Relaxed structures from a DFT study of the reaction Ge-Se + HF → Ge-F + H-Se of one molecule with one Ge-Se bond in amorphous GeSe

They can include metastable forms, forms that only their symmetry keeps from distorting, and reference structures, such as a clean host or a free molecule. Many lattices were held, and may come from another functional. Learned potentials proposed many of the starting structures, and made any amorphous part.

A cell of the film with the gas or its products, at a minimum along the reaction's path (1 F, 52 Ge, 1 H and 52 Se atoms), relaxed in r2SCAN+rVV10:
106
Lattice="14.0335 0.3894 -0.0384 0.3853 14.0946 -0.0545 -0.0326 -0.0548 14.224" pbc="T T T"
Ge 6.923 4.594 0.015
Ge 6.055 0.819 0.059
Se 0.325 7.652 0.09
Ge 8.605 1.121 0.15
Se 12.071 5.15 0.175
Ge 0.318 5.329 0.386
Ge 4.119 8.017 0.958
Se 8.294 11.935 1.087
Ge 4.245 11.95 1.095
Se 8.767 5.921 1.217
Ge 3.001 2.281 1.283
Se 6.536 8.349 1.391
Ge 10.398 11.08 1.859
Ge 6.361 10.729 2.012
Se 12.961 1.782 2.228
Se 4.849 0.804 2.251
Se 0.292 10.458 2.286
Se 4.897 4.633 2.449
Se 8.174 2.05 2.507
Se 1.192 4.691 2.495
Ge 0.539 8.13 2.468
Ge 9.349 4.13 2.61
Se 10.429 8.956 2.942
Ge 2.903 7.8 3.042
Ge 1.29 1.377 3.113
Se 11.311 12.814 3.166
Ge 11.701 3.53 3.264
Se 2.033 13.15 3.409
Ge 5.879 2.69 3.709
Ge 7.704 7.911 3.671
Se 3.556 9.984 3.721
Ge 13.289 5.337 3.9
Ge 12.96 11.346 4.187
Ge 3.836 5.871 4.267
Se 7.181 10.454 4.329
Ge 13.322 7.765 4.458
Se 8.447 4.918 4.684
Se 11.251 2.214 5.181
Ge 11.518 9.437 5.153
Se 5.683 7.108 5.32
Ge 0.71 12.447 5.294
Ge 1.164 1.777 5.537
Ge 5.114 9.526 5.478
Se 7.071 14.187 5.495
Se 0.187 4.034 5.989
Ge 9.364 3.267 6.117
Se 1.122 7.53 6.059
Se 3.334 1.761 6.436
Ge 2.315 5.405 6.379
Ge 9.567 11.461 6.522
Se 2.196 11.098 6.566
Se 13.851 0.602 6.758
Ge 8.037 1.333 6.996
Ge 5.715 12.708 6.983
Se 10.385 13.955 7.025
Se 8.773 7.975 7.072
Se 6.419 4.844 7.843
Ge 4.426 8.972 7.943
Se 10.299 4.467 7.967
Se 13.149 10.873 8.018
Se 7.655 11.543 8.208
Ge 8.476 5.93 8.262
Ge 6.999 9.178 8.317
Ge 2.501 12.357 8.599
Ge 10.899 11.145 8.673
Ge 2.806 0.978 8.783
Ge 3.568 5.928 8.841
Se 5.554 14.094 9.135
Ge 7.061 1.515 9.301
Se 0.403 3.374 9.297
Ge 10.697 13.518 9.391
Se 4.156 10.771 9.539
Ge 0.318 11.724 9.757
Se 3.783 3.65 9.905
Ge 6.158 3.765 10.04
Se 1.487 6.811 10.15
Ge 12.926 14.057 10.24
Ge 8.22 8.86 10.486
Se 10.534 9.653 10.543
Se 8.756 6.406 10.638
Se 5.314 7.248 10.558
Ge 13.513 2.164 10.712
Se 8.591 0.439 10.776
Ge 0.209 5.017 11.047
Se 11.401 3.246 11.339
Se 14.204 10.733 11.691
Ge 6.628 5.586 11.782
Ge 11.804 5.676 11.896
Ge 3.26 7.991 11.87
H 1.921 11.384 12.001
F 2.651 12.042 11.992
Ge 3.441 0.356 12.134
Ge 9.477 11.311 12.457
Se 12.074 13.911 12.487
Se 7.678 9.561 12.624
Se 4.81 2.341 12.95
Se 1.574 4.002 12.953
Ge 0.187 1.923 13.127
Se 8.519 3.117 13.068
Se 5.495 12.842 13.204
Se 3.879 6.248 13.59
Ge 13.396 12.108 13.669
Ge 11.794 2.474 13.872
Se 3.544 9.922 13.994
Se 11.393 10.421 13.988
Se 1.737 0.328 14.079

A cell of the film after the reaction (1 F, 52 Ge, 1 H and 52 Se atoms), relaxed in r2SCAN+rVV10:
106
Lattice="14.0335 0.3894 -0.0384 0.3853 14.0946 -0.0545 -0.0326 -0.0548 14.224" pbc="T T T"
Ge 6.059 0.805 0.03
Ge 6.935 4.612 0.019
Ge 8.612 1.125 0.145
Se 0.319 7.634 0.11
Se 12.094 5.125 0.21
Ge 0.34 5.306 0.406
Ge 4.076 8.051 0.922
Se 8.306 11.92 1.087
Ge 4.255 11.964 1.099
Ge 3.002 2.256 1.24
Se 8.792 5.926 1.198
Se 6.493 8.344 1.395
Ge 10.403 11.079 1.895
Ge 6.36 10.726 2.011
Se 4.86 0.813 2.231
Se 12.975 1.782 2.244
Se 0.285 10.469 2.294
Se 4.94 4.669 2.441
Se 8.177 2.063 2.498
Se 1.213 4.694 2.523
Ge 0.525 8.139 2.487
Ge 9.362 4.141 2.603
Ge 2.897 7.828 3.031
Se 10.435 8.974 2.991
Ge 1.316 1.379 3.1
Se 11.325 12.834 3.165
Ge 11.715 3.538 3.272
Se 2.06 13.153 3.417
Ge 5.885 2.706 3.695
Ge 7.665 7.928 3.697
Se 3.566 10.004 3.708
Ge 13.302 5.347 3.92
Ge 3.849 5.895 4.243
Ge 12.966 11.369 4.208
Se 7.182 10.467 4.331
Ge 13.335 7.777 4.499
Se 8.461 4.926 4.68
Se 11.27 2.219 5.187
Ge 11.547 9.469 5.214
Ge 0.724 12.46 5.296
Se 5.661 7.141 5.351
Ge 1.203 1.792 5.523
Ge 5.102 9.565 5.497
Se 7.112 14.2 5.49
Se 0.214 4.036 5.999
Ge 9.381 3.275 6.115
Se 1.154 7.529 6.074
Se 3.382 1.798 6.405
Ge 2.351 5.403 6.358
Ge 9.602 11.461 6.538
Se 2.174 11.056 6.558
Se 13.903 0.621 6.762
Ge 8.082 1.33 7
Ge 5.763 12.731 6.985
Se 10.428 13.956 7.04
Se 8.775 8.002 7.063
Se 6.44 4.85 7.824
Se 10.321 4.493 7.95
Ge 4.441 9.021 7.995
Se 13.232 10.931 8.078
Ge 8.492 5.947 8.244
Se 7.694 11.568 8.225
Ge 7.021 9.211 8.332
Ge 2.586 12.399 8.493
Ge 11.001 11.105 8.634
Ge 2.846 1.001 8.738
Ge 3.591 5.921 8.811
Se 5.592 14.125 9.125
Ge 7.102 1.532 9.296
Se 0.402 3.349 9.315
Ge 10.683 13.456 9.404
Se 4.176 10.841 9.578
Se 3.808 3.658 9.886
Ge 6.185 3.77 10.02
Ge 0.619 11.998 10.008
Se 1.507 6.776 10.142
Ge 12.888 14.051 10.256
Se 5.333 7.231 10.534
Ge 8.246 8.86 10.497
Se 10.544 9.657 10.544
Se 8.777 6.406 10.621
Ge 13.483 2.149 10.722
Se 8.642 0.505 10.784
Ge 0.213 4.994 11.059
Se 11.394 3.253 11.366
F 1.599 12.774 11.447
Se 14.067 10.584 11.616
Ge 6.659 5.575 11.767
Ge 3.29 7.93 11.837
Ge 11.812 5.671 11.931
Ge 3.422 0.298 12.103
H 1.397 10.222 12.241
Ge 9.458 11.299 12.483
Se 12.028 13.862 12.512
Se 7.703 9.508 12.652
Se 4.809 2.303 12.905
Se 1.578 3.971 12.964
Ge 0.194 1.888 13.12
Se 8.504 3.115 13.06
Se 5.507 12.799 13.201
Se 3.883 6.242 13.587
Ge 13.381 12.08 13.681
Ge 11.815 2.457 13.904
Se 3.531 9.973 13.941
Se 11.395 10.411 14.011
Se 1.755 0.297 14.084

A cell of the film with the gas or its products, at a minimum along the reaction's path (1 F, 52 Ge, 1 H and 52 Se atoms), relaxed in r2SCAN+rVV10:
106
Lattice="14.1155 0.3093 -0.1191 0.3107 13.9028 0.3472 -0.1155 0.3459 13.9422" pbc="T T T"
Se 10.941 13.781 0.429
Ge 12.891 8.264 0.456
Ge 9.524 7.185 0.636
Ge 10.976 2.149 0.798
Se 4.227 5.172 0.926
Se 0.459 10.811 0.86
Se 11.637 6.214 0.971
Se 6.728 0.752 1.096
Se 0.87 7.123 1.373
Ge 5.411 11.547 1.451
Ge 13.265 2.198 1.708
Se 9.396 9.306 1.753
Ge 7.282 3.688 1.92
Se 7.631 6.201 1.898
Ge 3.873 9.656 2.124
Ge 1.819 13.351 2.23
Ge 11.68 9.505 2.279
Se 2.906 1.557 2.42
Se 0.172 3.926 2.385
Ge 1.446 9.224 2.378
Ge 9.78 12.684 2.426
Ge 9.482 2.713 2.609
Ge 6.843 12.849 3.144
Se 11.892 11.65 3.249
Se 4.735 7.776 3.368
Se 13.579 0.705 3.57
Ge 5.535 3.071 3.614
Ge 4.771 0.623 3.743
Se 9.691 0.673 3.802
Se 10.637 4.343 3.882
Se 3.192 11.843 3.879
Se 12.319 8.092 4.224
Se 3.793 4.523 4.39
Ge 2.341 2.606 4.598
Ge 0.393 8.877 4.649
Se 7.479 10.073 4.65
Ge 13.972 2.624 5.132
Se 7.229 3.584 5.222
Ge 5.628 8.686 5.366
Se 1.472 6.967 5.562
Ge 11.352 2.881 5.71
Se 9.128 7.089 5.81
Ge 10.693 9.339 5.847
Se 14.203 11.066 5.93
Se 3.809 1.144 6.032
Ge 7.686 1.057 5.974
Ge 2.31 11.635 6.055
Ge 6.75 6.914 6.713
H 3.206 7.103 6.655
Ge 4.096 10.083 6.822
Ge 7.693 10.865 6.877
Se 0.038 0.479 7.082
Ge 5.92 4.531 7.096
Se 9.422 12.527 7.149
Se 12.14 4.924 7.157
F 3.999 7.122 7.228
Se 9.512 2.233 7.392
Se 5.586 11.88 7.357
Se 2.049 4.518 7.688
Ge 10.013 5.981 7.775
Ge 2.685 13.494 7.777
Ge 0.506 6.478 7.879
Se 12.097 9.01 7.88
Ge 8.302 4.216 8.082
Se 6.439 0.717 8.306
Ge 8.329 9.351 8.75
Se 6.507 7.824 8.963
Ge 13.859 1.799 9.217
Ge 10.382 7.982 9.172
Ge 3.198 9.714 9.185
Ge 8.448 13.077 9.313
Ge 12.22 3.797 9.559
Se 1.066 10.966 9.553
Ge 5.473 2.74 9.815
Ge 1.892 4.038 9.976
Ge 11.882 12.408 10.041
Se 2.254 7.7 10.136
Se 1.984 1.714 10.229
Se 7.667 4.107 10.433
Se 8.187 11.004 10.491
Se 10.065 14.184 10.649
Se 13.924 5.237 10.65
Se 4.487 11.117 10.688
Se 13.563 13.949 11.073
Se 3.861 4.693 11.238
Ge 0.657 9.182 11.284
Ge 2.357 12.478 11.302
Se 5.538 0.869 11.435
Ge 10.975 6.995 11.393
Ge 12.4 9.052 11.913
Ge 8.607 2.76 12.249
Se 8.817 7.79 12.309
Ge 5.566 9.431 12.279
Se 11.753 11.306 12.26
Se 10.691 3.808 12.764
Ge 8.602 14.099 12.906
Ge 1.832 10.607 12.952
Ge 3.196 3.81 13.47
Se 6.751 3.931 13.489
Ge 4.627 1.531 13.566
Ge 6.068 6.435 13.637
Se 3.516 9.007 13.705
Se 0.193 1.613 13.776
Ge 0.629 4.091 13.822
Se 6.768 10.987 13.803
Se 3.656 13.286 14.206

A cell of the film with the gas or its products, at a minimum along the reaction's path (1 F, 52 Ge, 1 H and 52 Se atoms), relaxed in r2SCAN+rVV10:
106
Lattice="14.1155 0.3093 -0.1191 0.3107 13.9028 0.3472 -0.1155 0.3459 13.9422" pbc="T T T"
Se 10.952 13.781 0.416
Ge 12.894 8.278 0.483
Ge 9.525 7.177 0.645
Ge 10.988 2.153 0.776
Se 4.233 5.168 0.906
Se 0.446 10.843 0.878
Se 11.649 6.22 0.969
Se 6.726 0.747 1.076
Ge 5.41 11.523 1.436
Se 0.853 7.163 1.469
Ge 13.28 2.208 1.675
Se 9.388 9.263 1.822
Ge 7.269 3.656 1.886
Se 7.637 6.172 1.886
Ge 3.86 9.652 2.126
Ge 1.85 13.358 2.245
Ge 11.675 9.497 2.307
Se 2.929 1.575 2.407
Se 0.184 3.938 2.354
Ge 1.429 9.287 2.431
Ge 9.743 12.692 2.395
Ge 9.485 2.717 2.582
Ge 6.842 12.836 3.123
Se 4.74 7.753 3.327
Se 11.833 11.655 3.262
Se 13.588 0.719 3.54
Ge 5.532 3.09 3.611
Ge 4.786 0.629 3.743
Se 9.693 0.675 3.773
Se 10.636 4.355 3.85
Se 3.237 11.89 3.911
Se 12.39 8.128 4.273
Se 3.79 4.547 4.397
Ge 2.359 2.614 4.588
Ge 0.395 9.045 4.719
Se 7.384 10.028 4.675
Ge 13.979 2.643 5.086
Se 7.273 3.623 5.165
Ge 5.541 8.618 5.387
Ge 11.368 2.911 5.686
Se 9.105 7.098 5.814
Ge 10.692 9.361 5.83
Se 14.114 11.344 5.818
Ge 7.704 1.071 5.92
Se 1.771 7.525 5.869
Se 3.83 1.17 6.034
Ge 2.288 11.698 6.07
Ge 6.743 6.895 6.759
Ge 3.973 10.013 6.805
Ge 7.631 10.856 6.881
Se 0.058 0.524 7.066
Ge 5.992 4.484 7.085
Se 12.146 4.949 7.118
Se 9.369 12.531 7.114
Se 9.533 2.223 7.357
Se 5.508 11.808 7.382
Se 2.015 4.646 7.674
H 3.517 6.037 7.773
Ge 10.032 6.004 7.766
F 4.136 6.793 7.845
Ge 2.707 13.538 7.789
Ge 0.519 6.731 7.937
Se 12.106 9.091 7.87
Ge 8.35 4.207 8.074
Se 6.421 0.7 8.259
Ge 8.363 9.376 8.742
Se 6.571 7.838 8.997
Ge 13.851 1.835 9.195
Ge 10.414 8.015 9.165
Ge 3.133 9.672 9.178
Ge 8.44 13.083 9.297
Ge 12.206 3.827 9.517
Se 1.029 10.964 9.54
Ge 5.488 2.687 9.771
Ge 1.887 4.096 9.968
Ge 11.878 12.426 10.037
Se 1.98 1.772 10.187
Se 2.145 7.687 10.162
Se 7.671 4.065 10.403
Se 8.18 11.022 10.486
Se 13.898 5.257 10.635
Se 10.058 14.208 10.62
Se 4.451 11.046 10.681
Se 13.565 13.98 11.049
Se 3.861 4.731 11.211
Ge 0.604 9.229 11.313
Ge 2.363 12.479 11.274
Se 5.553 0.828 11.411
Ge 10.977 7.023 11.398
Ge 12.371 9.086 11.944
Ge 8.614 2.749 12.236
Se 8.813 7.803 12.321
Ge 5.519 9.37 12.296
Se 11.757 11.352 12.275
Se 10.691 3.812 12.743
Ge 8.617 14.09 12.886
Ge 1.818 10.641 12.965
Ge 3.203 3.818 13.433
Ge 4.63 1.517 13.533
Se 6.749 3.924 13.452
Ge 6.081 6.432 13.627
Se 3.461 8.995 13.722
Se 0.216 1.624 13.75
Ge 0.642 4.099 13.793
Se 6.753 10.919 13.799
Se 3.664 13.271 14.19

A cell of the film with the gas or its products, at a minimum along the reaction's path (1 F, 52 Ge, 1 H and 52 Se atoms), relaxed in r2SCAN+rVV10:
106
Lattice="14.1155 0.3093 -0.1191 0.3107 13.9028 0.3472 -0.1155 0.3459 13.9422" pbc="T T T"
Se 3.79 12.963 0.32
Ge 12.817 8.27 0.426
Se 10.956 13.745 0.455
Ge 9.48 7.197 0.66
Ge 10.984 2.119 0.802
Se 0.421 10.892 0.874
Se 4.204 5.167 0.969
Se 11.594 6.219 0.981
Se 6.764 0.738 1.156
Se 0.86 7.163 1.19
Ge 5.416 11.585 1.532
Ge 13.272 2.171 1.698
Se 9.36 9.337 1.752
Ge 7.301 3.69 1.936
Se 7.576 6.217 1.906
Ge 3.835 9.739 2.244
Se 0.196 3.905 2.308
Ge 1.395 9.232 2.283
Ge 11.64 9.509 2.282
Ge 1.817 13.358 2.261
Se 2.911 1.548 2.477
Ge 9.804 12.674 2.477
Ge 9.504 2.712 2.619
Ge 6.851 12.849 3.221
Se 11.923 11.624 3.292
Se 4.643 7.798 3.465
Se 13.575 0.701 3.58
Ge 5.592 3.01 3.636
Ge 4.77 0.592 3.783
Se 9.714 0.679 3.825
Se 10.646 4.353 3.885
Se 3.134 11.78 3.962
Se 12.178 8.053 4.223
Se 3.872 4.453 4.455
Ge 0.274 8.778 4.481
H 2.609 7.066 4.643
Ge 2.36 2.574 4.672
Se 7.415 9.995 4.71
Se 1.229 6.596 4.974
Ge 13.946 2.621 5.132
Se 7.284 3.541 5.237
Ge 5.569 8.64 5.49
Ge 11.36 2.929 5.75
Se 9.046 7.056 5.855
Ge 10.643 9.309 5.94
Ge 7.727 1.015 5.999
Se 3.801 1.065 6.07
Ge 2.311 11.484 6.151
Se 0.202 10.328 6.254
Ge 6.694 6.833 6.785
Ge 7.672 10.831 6.918
Ge 4.125 10.031 6.99
Se 0.003 0.48 7.069
Ge 5.915 4.42 7.116
Se 12.133 4.971 7.111
F 3.134 7.728 7.142
Se 9.428 12.464 7.187
Se 9.556 2.186 7.418
Se 5.609 11.891 7.397
Se 2.41 4.668 7.676
Ge 1.477 7.007 7.666
Ge 9.981 5.92 7.78
Ge 2.617 13.434 7.801
Se 12.073 8.856 7.904
Ge 8.305 4.143 8.109
Se 6.467 0.721 8.348
Ge 8.28 9.303 8.79
Se 6.437 7.776 9.019
Ge 13.864 1.881 9.172
Ge 10.318 7.903 9.198
Ge 8.442 13.039 9.345
Ge 3.319 9.794 9.37
Ge 12.271 3.907 9.516
Se 1.114 10.943 9.627
Ge 5.486 2.738 9.866
Ge 1.959 4.164 9.908
Ge 11.937 12.458 9.983
Se 1.99 1.826 10.151
Se 7.693 4.1 10.465
Se 13.985 5.387 10.5
Se 2.573 7.796 10.486
Se 8.212 10.96 10.533
Se 10.061 14.154 10.671
Se 4.553 11.303 10.791
Se 13.568 14.038 11.035
Se 3.91 4.668 11.302
Ge 2.333 12.556 11.338
Ge 10.954 6.972 11.422
Ge 0.729 9.174 11.386
Se 5.549 0.867 11.486
Ge 12.413 9.042 11.873
Se 11.865 11.328 12.187
Ge 8.628 2.74 12.267
Se 8.805 7.799 12.327
Ge 5.571 9.544 12.332
Se 10.725 3.773 12.764
Ge 8.61 14.076 12.934
Ge 1.831 10.694 13.002
Ge 3.202 3.787 13.513
Se 6.768 3.923 13.513
Ge 4.667 1.543 13.623
Ge 6.015 6.42 13.633
Se 0.219 1.501 13.805
Ge 0.622 3.995 13.756
Se 3.547 9.133 13.782
Se 6.787 11.048 13.89

A cell of the film after the reaction (1 F, 52 Ge, 1 H and 52 Se atoms), relaxed in r2SCAN+rVV10:
106
Lattice="14.1155 0.3093 -0.1191 0.3107 13.9028 0.3472 -0.1155 0.3459 13.9422" pbc="T T T"
Se 3.793 12.964 0.314
Ge 12.809 8.271 0.429
Se 10.966 13.748 0.455
Ge 9.475 7.198 0.666
Ge 10.995 2.122 0.803
Se 0.417 10.9 0.87
Se 4.202 5.168 0.967
Se 11.588 6.223 0.993
Se 6.763 0.742 1.153
Se 0.856 7.165 1.183
Ge 5.414 11.582 1.53
Ge 13.283 2.172 1.701
Se 9.354 9.338 1.757
Ge 7.304 3.679 1.937
Se 7.58 6.21 1.918
Ge 3.829 9.743 2.246
Se 0.209 3.906 2.307
Ge 1.389 9.235 2.274
Ge 11.634 9.509 2.284
Ge 1.829 13.359 2.257
Se 2.923 1.547 2.476
Ge 9.806 12.675 2.472
Ge 9.51 2.708 2.618
Ge 6.855 12.848 3.215
Se 11.921 11.625 3.293
Se 4.641 7.801 3.463
Se 13.579 0.695 3.578
Ge 5.597 3.009 3.642
Ge 4.776 0.59 3.789
Se 9.72 0.675 3.823
Se 10.651 4.35 3.883
Se 3.144 11.779 3.965
Se 12.176 8.054 4.224
Se 3.882 4.457 4.456
Ge 0.272 8.778 4.471
Ge 2.364 2.58 4.668
H 2.604 7.064 4.69
Se 7.41 9.996 4.712
Se 1.215 6.592 4.968
Ge 13.949 2.603 5.14
Se 7.292 3.539 5.239
Ge 5.568 8.635 5.489
Ge 11.367 2.929 5.748
Se 9.054 7.06 5.853
Ge 10.645 9.318 5.939
Ge 7.735 1.012 6
Se 3.803 1.065 6.071
Se 0.199 10.334 6.239
Ge 2.311 11.479 6.151
Ge 6.706 6.83 6.781
Ge 7.672 10.826 6.922
Ge 4.124 10.028 6.994
Se 0.002 0.465 7.075
Ge 5.925 4.419 7.118
Se 12.14 4.973 7.103
F 3.055 7.763 7.148
Se 9.429 12.459 7.189
Se 9.566 2.185 7.417
Se 5.608 11.886 7.404
Se 2.426 4.675 7.67
Ge 1.424 6.988 7.67
Ge 9.991 5.923 7.778
Ge 2.623 13.43 7.801
Se 12.067 8.874 7.911
Ge 8.317 4.143 8.108
Se 6.472 0.717 8.345
Ge 8.276 9.298 8.794
Se 6.435 7.769 9.015
Ge 13.867 1.879 9.175
Ge 10.319 7.905 9.2
Ge 8.443 13.034 9.346
Ge 3.311 9.789 9.371
Ge 12.277 3.909 9.509
Se 1.101 10.938 9.62
Ge 5.495 2.738 9.864
Ge 1.968 4.159 9.897
Ge 11.941 12.46 9.986
Se 1.996 1.822 10.148
Se 7.703 4.099 10.464
Se 13.995 5.386 10.485
Se 2.55 7.791 10.479
Se 8.199 10.957 10.535
Se 10.062 14.152 10.669
Se 4.542 11.3 10.792
Se 13.566 14.042 11.045
Se 3.916 4.67 11.294
Ge 2.316 12.558 11.32
Ge 10.952 6.972 11.424
Ge 0.72 9.178 11.389
Se 5.554 0.868 11.484
Ge 12.405 9.043 11.878
Se 11.842 11.327 12.188
Ge 8.632 2.742 12.272
Se 8.803 7.798 12.331
Ge 5.567 9.542 12.331
Se 10.729 3.777 12.766
Ge 8.62 14.076 12.939
Ge 1.828 10.703 12.998
Ge 3.204 3.792 13.505
Se 6.771 3.929 13.512
Ge 4.667 1.546 13.618
Ge 6.021 6.428 13.648
Se 0.226 1.5 13.807
Ge 0.623 3.995 13.75
Se 3.54 9.137 13.776
Se 6.786 11.043 13.892

A cell of the film with the gas or its products, at a minimum along the reaction's path (1 F, 52 Ge, 1 H and 52 Se atoms), relaxed in r2SCAN+rVV10:
106
Lattice="14.0916 0.0484 0.2731 0.0524 14.2498 0.4409 0.2779 0.4466 14.1601" pbc="T T T"
Se 13.565 0.663 0.437
Se 2.872 1.626 0.406
Se 6.05 2.303 0.357
Se 10.509 6.505 0.559
Ge 0.81 6.489 0.819
Ge 3.374 6.827 0.825
Ge 0.698 2.551 0.868
Se 8.6 13.713 0.969
Ge 8.027 3.499 1.247
Se 2.156 10.798 1.43
Se 11.421 3.459 1.737
Ge 8.78 1.233 2.04
Ge 3.43 8.942 2.321
Ge 4.524 1.645 2.43
Ge 8.546 11.78 2.494
Se 4.56 13.424 2.678
Se 3.663 5.275 2.808
Ge 6.015 6.502 2.825
Se 5.58 9.888 2.906
Ge 13.207 6.641 2.961
Se 12.702 8.966 3.023
Ge 10.967 1.548 3.135
Se 0.54 2.72 3.238
Se 0.713 13.192 3.198
Se 8.882 8.078 3.438
Se 7.396 4.398 3.508
Ge 11.531 4.936 3.58
Ge 13.272 0.722 3.761
Ge 6.596 12.936 3.777
Se 7.349 0.904 4.01
Se 10.387 12.609 4.026
Ge 9.295 5.847 4.17
Se 2.363 8.527 4.536
Se 0.251 5.991 4.783
Se 3.115 0.843 5.186
Ge 3.283 6.191 5.205
Ge 5.796 9.44 5.218
Se 5.787 6.883 5.299
Ge 12.096 8.983 5.342
Se 10.356 2.155 5.36
Ge 8.302 9.328 5.444
Ge 12.814 3.965 5.525
Ge 1.37 13.352 5.485
Ge 10.339 10.765 5.574
Se 13.436 0.294 6.111
Se 13.867 10.442 6.131
Se 6.245 12.284 6.105
Ge 9.137 14.192 6.145
Ge 3.601 9.701 6.332
Ge 9.086 5.859 6.612
Ge 1.684 2.306 6.846
Ge 13.079 7.24 6.969
Ge 2.585 11.874 7.101
Ge 4.412 13.598 7.136
Se 11.403 5.329 7.246
Se 8.905 8.102 7.393
Se 10.612 11.761 7.745
Se 7.338 0.797 7.825
Se 3.712 3.661 7.764
Ge 7.612 4.197 7.859
Se 3.982 8.316 8.19
Ge 12.858 10.96 8.215
Ge 1.929 6.893 8.392
Se 1.697 0.547 8.677
Se 11.007 0.522 8.786
Ge 4.922 0.516 8.866
Ge 1.018 11.325 8.982
Se 13.595 3.66 9.186
Ge 9.568 3.946 9.463
Se 6.685 5.839 9.542
Ge 0.781 8.866 9.537
Se 12.447 8.952 9.481
Ge 8.758 0.569 9.638
Ge 11.56 2.606 9.806
Se 5.019 12.292 9.784
Ge 2.984 3.856 9.985
Ge 1.047 2.267 10.18
Ge 9.118 9.668 10.331
Se 10.46 5.855 10.616
Se 2.676 6.076 10.645
Ge 8.467 7.181 10.712
Se 8.433 2.507 11.195
Se 4.605 2.792 11.416
Se 6.913 9.678 11.44
Ge 0.865 12.063 11.387
Se 8.763 12.881 11.444
Ge 6.544 11.982 11.508
Ge 6.64 4.284 11.565
Ge 1.109 9.619 11.89
Se 12.938 13.264 12.125
Ge 13.655 1.217 12.216
Se 11.651 2.425 12.177
Se 3.451 9.517 12.299
Se 2.533 13.366 12.442
Se 10.555 9.69 12.484
Ge 12.051 7.647 12.611
Se 7.655 6.767 13.041
Ge 9.574 5.105 13.465
Ge 3.582 11.562 13.546
Se 0.709 4.898 13.626
Ge 4.33 4.111 13.689
Se 5.81 12.444 13.771
Se 13.935 8.797 14.065
Ge 8.945 8.719 14.207
H 6.115 10.241 14.157
F 5.866 9.327 14.327

A cell of the film with the gas or its products, at a minimum along the reaction's path (1 F, 52 Ge, 1 H and 52 Se atoms), relaxed in r2SCAN+rVV10:
106
Lattice="14.0916 0.0484 0.2731 0.0524 14.2498 0.4409 0.2779 0.4466 14.1601" pbc="T T T"
Se 13.559 0.663 0.447
Se 2.873 1.609 0.415
Se 6.06 2.276 0.361
Se 10.563 6.439 0.556
Ge 0.791 6.489 0.834
Ge 3.354 6.833 0.795
Ge 0.701 2.543 0.882
Se 8.612 13.691 0.987
Ge 8.039 3.467 1.265
Se 2.161 10.821 1.435
Se 11.416 3.435 1.768
Ge 8.786 1.205 2.066
Ge 3.429 8.948 2.282
Ge 4.537 1.611 2.436
Ge 8.572 11.747 2.5
Se 4.57 13.389 2.687
Se 3.661 5.28 2.785
Ge 6.026 6.469 2.803
Se 5.615 9.836 2.82
Ge 13.187 6.636 2.981
Se 12.686 8.959 3.037
Ge 10.958 1.531 3.176
Se 0.694 13.185 3.206
Se 0.537 2.716 3.252
Se 7.394 4.366 3.521
Se 8.907 8.053 3.462
Ge 11.524 4.918 3.606
Ge 13.267 0.719 3.784
Ge 6.615 12.904 3.781
Se 7.34 0.88 4.022
Se 10.411 12.58 4.022
Ge 9.285 5.818 4.198
Se 2.362 8.532 4.492
Se 0.234 5.997 4.809
Ge 5.796 9.413 5.146
Se 3.109 0.838 5.167
Ge 3.272 6.201 5.182
Se 5.784 6.872 5.272
Se 10.333 2.168 5.39
Ge 12.079 8.973 5.357
Ge 8.298 9.327 5.447
Ge 1.368 13.343 5.487
Ge 12.805 3.958 5.554
Ge 10.34 10.762 5.581
Se 13.442 0.283 6.132
Se 6.248 12.266 6.113
Se 13.866 10.413 6.153
Ge 9.109 14.205 6.201
Ge 3.611 9.704 6.283
Ge 9.071 5.859 6.639
Ge 1.691 2.306 6.842
Ge 13.064 7.24 6.99
Ge 2.592 11.866 7.091
Ge 4.415 13.596 7.113
Se 11.388 5.324 7.266
Se 8.878 8.103 7.41
Se 7.345 0.838 7.798
Se 3.709 3.685 7.753
Se 10.606 11.736 7.764
Ge 7.594 4.209 7.898
Se 3.984 8.315 8.143
Ge 12.86 10.958 8.233
Ge 1.918 6.912 8.389
Se 1.743 0.558 8.684
Ge 4.878 0.529 8.845
Se 11.014 0.502 8.801
Ge 1.027 11.333 8.987
Se 13.6 3.64 9.178
Ge 9.568 3.938 9.478
Se 12.455 8.97 9.539
Ge 8.754 0.555 9.616
Se 6.687 5.852 9.595
Ge 0.794 8.88 9.561
Ge 11.562 2.596 9.81
Se 4.992 12.316 9.771
Ge 2.996 3.877 9.981
Ge 1.065 2.276 10.188
Ge 9.107 9.686 10.43
Se 10.456 5.849 10.64
Se 2.68 6.095 10.64
Ge 8.468 7.183 10.767
Se 8.438 2.472 11.195
Se 4.606 2.796 11.416
Se 6.799 9.703 11.389
Ge 0.872 12.08 11.395
Se 8.73 12.861 11.415
Ge 6.478 12.041 11.542
Ge 6.658 4.256 11.594
Ge 1.116 9.642 11.911
Se 12.94 13.274 12.125
Ge 13.667 1.22 12.225
Se 11.665 2.433 12.182
Se 3.453 9.551 12.332
Se 2.53 13.385 12.45
Ge 12.029 7.695 12.593
Se 10.511 9.728 12.584
Se 7.677 6.74 13.089
H 6.261 9.337 13.373
Ge 9.586 5.057 13.471
Se 0.711 4.891 13.641
Ge 3.623 11.61 13.574
Ge 4.337 4.094 13.709
Se 5.8 12.583 13.767
Se 13.921 8.802 14.066
Ge 8.994 8.639 14.343
F 5.902 9.173 14.263
